Simulation summary

crystal	space group	functional	remark	result
As3Ga5NP	Cm, #8	mBEEF	doubtful: the cell isn't fully relaxed	volume 19.7 Å^3/atom
AlCuGa	P4/nmm, #129	PBEsol	-	average DOS within approximately ±0.2 eV of the Fermi level 0.284 states/eV per atom; Voigt–Reuss–Hill shear modulus 49.72 GPa; VRH Young's modulus 127.7 GPa; c11 170.1 GPa; c12 51.10 GPa; c13 69.75 GPa